DFT results

1. Mg2GaSbN4 (space group No. 31): r2SCAN lattice constant a 6.550 Å, lattice constant b 5.872 Å, lattice constant c 5.340 Å
2. Ca2PtAuN (space group No. 123), neutral platinum vacancy, 30-atom supercell: r²SCAN+SOC density of states within about 0.4 eV of the Fermi level 0.439 states/eV per atom
3. WMo2Se4Te2 (space group No. 8): r²SCAN+D3(BJ) volume 22 Å³ per atom
4. Tl2SnF2BrCl3 (space group C2): r²SCAN+rVV10 hole mass (harmonic mean over directions) 0.757 m_e, energy of mixing from Tl2SnF2Cl4 and Tl2SnF2Br4 in the C2/m structure 0.915 meV/atom